Simulation summary

compound & symmetry & method & result \\
\hline
Zr2Pt2Ge & P4/mbm & DFT-r2SCAN & average Bader volume of Zr 13.2 Å³; average Bader volume of Pt 23.0 Å³; average Bader volume of Ge 21.3 Å³ \\
La4PdPt2 & No. 12 & DFT-r2SCAN & average Bader volume of La 28.6 Å³; average Bader volume of Pd 30.3 Å³; average Bader volume of Pt 32.8 Å³ \\
LaCm3O4Cl4 & No. 38 & DFT-r2SCAN & average Bader volume of La 18.5 Å³; ⟨V_Bader⟩(Cm) 17.8 Å³; average Bader volume of O 12.1 Å³; average Bader volume of Cl 25.4 Å³ \\
K2B2S5 & No. 62 & r²SCAN+rVV10 & average Bader volume of K 21.7 Å³; average Bader volume of B 4.5 Å³; average Bader volume of S 33.5 Å³ \\
Ce3PN5 & No. 140 & DFT-r2SCAN & average Bader volume of Ce 16.6 Å³; average Bader volume of P 3.6 Å³; average Bader volume of N 13.4 Å³ \\
Y2NiIr & No. 225 & DFT-r2SCAN & average Bader volume of Y 14.6 Å³; average Bader volume of Ni 19.9 Å³; average Bader volume of Ir 29.3 Å³ \\
C7H8O2S & No. 2 & r²SCAN+rVV10 & average Bader volume of C 9.3 Å³; average Bader volume of H 6.1 Å³; average Bader volume of O 15.4 Å³; average Bader volume of S 23.5 Å³ \\
delafossite LaCuO2 & - & DFT-r2SCAN & average Bader volume of La 19.6 Å³; average Bader volume of Cu 22.4 Å³; average Bader volume of O 15.2 Å³ \\
KMoF4 & No. 2 & r²SCAN+U & average Bader volume of K 20.2 Å³; average Bader volume of Mo 12.9 Å³; average Bader volume of F 15.7 Å³ \\
Fr2KCeF6 & Fm-3m & r²SCAN+U & average Bader volume of Fr 41.9 Å³; average Bader volume of K 18.4 Å³; average Bader volume of Ce 17.7 Å³; average Bader volume of F 18.2 Å³ \\
BaCa & Fd-3m & DFT-r2SCAN & average Bader volume of Ba 46.9 Å³; average Bader volume of Ca 51.9 Å³ \\
SrRuAl4 & Pmma & DFT-r2SCAN & average Bader volume of Sr 19.7 Å³; average Bader volume of Ru 39.1 Å³; average Bader volume of Al 15.5 Å³ \\
Sc4Ir2PdZn & No. 166 & DFT-r2SCAN & average Bader volume of Sc 10.3 Å³; average Bader volume of Ir 28.2 Å³; average Bader volume of Pd 22.0 Å³; average Bader volume of Zn 18.1 Å³ \\
ordered ZrAs0.5P0.5 & No. 194 & DFT-r2SCAN & average Bader volume of Zr 14.0 Å³; average Bader volume of As 26.4 Å³; average Bader volume of P 23.5 Å³ \\
Hf2NiPd & C2/m & DFT-r2SCAN & average Bader volume of Hf 14.3 Å³; average Bader volume of Ni 18.1 Å³; average Bader volume of Pd 22.3 Å³ \\
CsRbMnF5 & No. 47 & r²SCAN+U & average Bader volume of Cs 34.7 Å³; average Bader volume of Rb 25.6 Å³; average Bader volume of Mn 7.4 Å³; average Bader volume of F 15.5 Å³ \\